Simulation summary

weberite-type Y3TaO7 in C222_1, positive charge carriers (holes)
functional: HSE06 with spin–orbit coupling
Seebeck coefficient at 900 K (doping 1e+18 per cm³): 753 μV/K
Seebeck coefficient at 900 K (doping 1e+19 per cm³): 555 μV/K
Seebeck coefficient at 900 K (doping 1e+20 per cm³): 358 μV/K
Seebeck coefficient at 900 K (doping 1e+21 per cm³): 176 μV/K

K2PtC2 in P-3m1, positive charge carriers (holes)
functional: r²SCAN with spin–orbit coupling
remark: The undoped crystal's own electrons and holes change the coefficient by 10 μV/K or more up to 10¹⁸ per cm³ at 600 K and up to 10¹⁹ at 900 K, and the second set's often at heavier doping and lower temperature too. Those values hang on the gap, and on giving electrons and holes the same relaxation time. r2SCAN usually makes a gap too narrow. HSE06 gives these bands a gap of 1.32 eV
Seebeck coefficient at 900 K (doping 1e+18 per cm³): 70 μV/K
Seebeck coefficient at 900 K (doping 1e+19 per cm³): 473 μV/K
Seebeck coefficient at 900 K (doping 1e+20 per cm³): 347 μV/K
Seebeck coefficient at 900 K (doping 1e+21 per cm³): 143 μV/K